[PET-OMat-S (machine-learned potential)] PdPt6Sn4 (P3m1) (remark: without LO-TO splitting): highest Γ-point phonon frequency = 201 cm-1
[PET-OMAD-S (machine-learned potential)] Ag2InGaTe4 (I-42m, no. 121): cell volume per atom = 31.6 Å3/atom